Computed values

We ran rev-vdW-DF2 on a parallel bilayer of WS2 sliding from AbA BcB to AbA CaC stacking (at +1% biaxial strain, sites lettered from the bottom, anions in capitals) (remark: not checked against measurements) and found that its theoretical shear strength for interlayer slip is 493 MPa.